Calculated properties

crystal	symmetry	method	result
MnTi5P6O24	P1	r2SCAN+U	largest spin moment within a sphere 4.13 μB
CaAu2F12	C2	r2SCAN+rVV10	electron mass within layers 8.3 m_e; electron density of states mass 7.8 m_e; effective density of conduction states at 300 K 5.5e+20 per cm³; distance to the next conduction band 0.02 eV; hole mass 11 m_e; hole mass within layers 9.1 m_e
BaCo8P4	I4/m	r²SCAN	log moment slope with log volume 3.80; hydrostatic bulk modulus 150 GPa
C15H10BrClO2S	P-1	r2SCAN+rVV10	electron effective mass 4.40 m_e
C10H20N2O3	P1	r2SCAN+rVV10	hole mass (at 26° from a) 37 m_e
defect chalcopyrite manganese thiogallate	-	r²SCAN	field gradient Vzz (Mn) 1.95 ×10²¹ V/m²; field gradient's asymmetry (Mn) 0.00; quadrupole coupling size (Mn) 15.6 MHz; highest NQR line (Mn) 4.67 MHz; field gradient Vzz (S) -9.82 ×10²¹ V/m²; field gradient's asymmetry (S) 0.73
Ti2Pt3Si4	Cmce	r²SCAN	mean Bader charge (Ti) 1.33 e; mean Bader charge (Pt) -1.84 e; mean Bader charge (Si) 0.71 e
LuTa3O9 (lutetium tantalum oxide)	P2_1/m	r²SCAN	field gradient Vzz (Lu) -8.40 ×10²¹ V/m²; field gradient's asymmetry (Lu) 0.69; quadrupole coupling size (Lu) 709 MHz; highest NQR line (Lu) 144 MHz
2H-silver indium oxide	-	r²SCAN	hole mass (in the ab plane) 1.8 m_e; hole mass (along c) 2.8 m_e
Rb5SiO4(OH)	C2/m	HSE	computed band gap 4.29 eV
C10H14AgNO6S	P21	r2SCAN+rVV10	volume 9.3 Å³/atom
intermetallic MgPt	P4/mmm	r²SCAN	interband ε2 (3 eV) 9.9; interband ε2 (5 eV) 4.7